Within DFT-HSE06, CdHgGeSe4 (I-4) is found to have a calculated band gap of 1.62 eV.